gaseous SiMe(OEt)3, name: triethoxy(methyl)silane / binary-encounter-Bethe (BEB) theory on Hartree-Fock orbitals with an ωB97M-V threshold (remark: not checked against measurements) / electron-impact total ionization cross section (TICS) at 10 eV 0.00580 Å² / electron-impact total ionization cross section (TICS) at 12 eV 0.220 Å² / electron-impact total ionization cross section (TICS) at 15 eV 1.68 Å² / electron-impact total ionization cross section (TICS) at 20 eV 6.76 Å² / electron-impact total ionization cross section (TICS) at 30 eV 15.2 Å² / electron-impact total ionization cross section (TICS) at 50 eV 22.9 Å²